Simulation summary

Calculations on NbMnAu2 (P4/mmm) with r²SCAN yield a sizes of spin moments (with spin-orbit coupling, Mn) of 4.18 μB.
With r²SCAN, we obtain for ScZrV2Sb2 (I4mm) a sizes of spin moments (with spin-orbit coupling, V) of 1.84 μB.
Calculations on orthorhombic Y5Co2Te2 (Cmcm) with r2SCAN+rVV10 yield a sizes of spin moments (with spin-orbit coupling, Co) of 1.40 μB and a net spin moment (with spin-orbit coupling) of 0.11 μB per formula unit.
With r2SCAN+rVV10, we obtain for hexagonal TaNbTe4 (P-6m2) a sizes of spin moments (with spin-orbit coupling, Ta) of 0.42 μB, a sizes of spin moments (with spin-orbit coupling, Nb) of 0.57 μB and a net spin moment (with spin-orbit coupling) of 1.53 μB per formula unit.
With r²SCAN, we obtain for orthorhombic CdCrSnS4 (Imma) a sizes of spin moments (with spin-orbit coupling, Cr) of 2.60 μB and a net spin moment (with spin-orbit coupling) of 2.32 μB per formula unit.
With r²SCAN, we obtain for tetragonal NiPdPt2 (P4/mmm) a sizes of spin moments (with spin-orbit coupling, Ni) of 0.93 μB, a sizes of spin moments (with spin-orbit coupling, Pd) of 0.20 μB, a sizes of spin moments (with spin-orbit coupling, Pt) of 0.29 μB and a net spin moment (with spin-orbit coupling) of 1.61 μB per formula unit.
Calculations on Ba2CoTaO6 (Immm) with r2SCAN+U yield a sizes of spin moments (with spin-orbit coupling, Co) of 3.05 μB.
Calculations on trigonal TlCeMgCl6 (P-31c) with r2SCAN+U yield a sizes of spin moments (with spin-orbit coupling, Ce) of 0.98 μB and a net spin moment (with spin-orbit coupling) of 0.99 μB per formula unit.